Computed values

compound, space group, case, functional, computed VBM–CBM gap [eV]
ordered HfS₁.₅Se₀.₅, P3m1, at 4 GPa, HSEsol, 0.88
ordered AlP₀.₅As₀.₅, R3m, "-1.5% uniaxial strain along [1-100], other dimensions held", HSE06@PBE, 1.91